Simulation summary

[GGA-PBEsol] tetragonal InGa2AlP4 in P-4m2, #115, +3% [001] uniaxial strain: εs = 13
[GGA-PBEsol] ferroelectric LiTaO3: εs = 40; vs observed: static permittivity = 41
[PBE+D3(BJ)] monoclinic Sb2S3 in C2/m, #12, (001) plane strained biaxially by -1.5% (remark: doubtful): εs = 42; vs observed: unstrained Sb2S3 (stibnite, Pnma): static permittivity = 180 (along c, 298 K, eps33, at 1 kHz)
[GGA-PBE] rock-salt AgCl, (111) plane strained biaxially by -1%: εs = 15; vs observed: unstrained AgCl (Fm-3m): static permittivity = 12.3 (at 2 MHz)
[GGA-PBEsol] tetragonal Na3PaF8 in I4/mmm, #139, +2.4% [001] uniaxial strain: εs = 7
[GGA-PBE] dolomite-type SrB2SnO6 in R-3, +3% biaxial strain in the (0001) plane, other dimensions held: εs = 11
[GGA-PBEsol] monoclinic CsO3Cl in P21/m, #11: εs = 5
[GGA-PBEsol] BaSrTi2O6 in R3m, +1% biaxial strain in the (0001) plane (remark: doubtful): εs = 115; vs observed: unstrained Ba0.5Sr0.5TiO3 (alloy, Pm-3m): static permittivity = 1164 (ceramic, 298 K)
[GGA-PBE] orthorhombic HfSn3O8 in Cmmm, #65, (001) plane strained biaxially by -0.5%: εs = 15
[GGA-PBEsol] anatase (TiO2), +2% biaxial strain in (001), no Poisson relaxation (remark: doubtful): εs = 105; vs observed: unstrained TiO2 (anatase, I41/amd): static permittivity = 31 (average over directions)
[GGA-PBE] cubic Mg3PbF8 in Pm-3m, #221: εs = 30
[GGA-PBE] orthorhombic ordered Sn0.5Si0.5O2 in C2221, #20, +2.4% [100] uniaxial strain: εs = 5
[GGA-PBEsol] tetragonal NaSbO2 in P4mm, #99, (110) plane strained biaxially by -2% (remark: doubtful): εs = 17
[GGA-PBE] BaSrHfTiO6 in F-43m: εs = 137
[DFT-LDA] trigonal ordered Mg0.5Zn0.5O in P3m1, #156: εs = 7
[GGA-PBEsol] rutile-type SiO2, ε = +2.4% along [110], all other strain components zero: εs = 12; vs observed: unstrained SiO2 (amorphous, fused quartz): static permittivity = 3.9 (at 1 MHz)